We ran r2SCAN on HSE06 geometries on Ti at the In position complexed with N at the O position in bixbyite In2O3 [Ia-3, cubic] (charge +1, spin 1/2, on the In site with 6 O at a mean 2.19 Å, about C1 symmetry, nucleus: O with 3 In at 2.12 to 2.25 Å and 1 Ti at 2.14 Å, 2.58 Å from the atom with the most spin) (remark: this charge is never the stable one; in a test radical the isotropic part was over 25% off the all-electron value) and found that its ¹⁷O A_iso is -34.8 MHz and its A_dip(¹⁷O) (A∥ = A_iso + 2A_dip) is -16.8 MHz.
When SiBrI3 adsorbed on Mo/Si-terminated tetragonal MoSi2(110) is calculated with detailed balance with unit sticking on optB88-vdW//rev-vdW-DF2 (remark: the same calculation in rev-vdW-DF2 missed its lab check on binding energies), the log10 of the rate constant for desorption in s⁻¹ at 200 °C is -15.8, the log10 of the rate constant for desorption in s⁻¹ at 300 °C is -10.0 and the log10 of the rate constant for desorption in s⁻¹ at 400 °C is -6.0.